monoclinic SrZn$_2$Br$_6$ (C2/c, No. 15)
functional: r2SCAN+rVV10
electron DOS mass m$_{de}$: 0.39 mₑ
conduction-band effective DOS at room temperature: 6.1e+18 cm⁻³
ΔE to next CB: 0.93 eV
hole effective mass: 3.6 mₑ
valence-band density-of-states effective mass: 7.6 mₑ
effective density of states in the valence band at room temperature: 5.3e+20 cm⁻³